With rev-vdW-DF2, we obtain for NbF5/NbSi2(10-12) (Si-terminated) a minimum bond length from adsorbed-species niobium to surface silicon of 2.70 Å, a shortest adsorbate-surface Nb-Nb bond length of 2.92 Å, a minimum bond length from adsorbed-species fluorine to surface silicon of 1.71 Å, a minimum bond length from adsorbed-species fluorine to surface niobium of 2.29 Å and a max. Nb-F bond length (adsorbate) of 2.40 Å.